DFT results

## tetragonal Sc2HfInC [P4/mmm, no. 123], +1% uniaxial strain along [110]
DFT-HSE06 results
lowest Γ-point phonon frequency excluding acoustic modes (imaginary reported as negative): 121.8 1/cm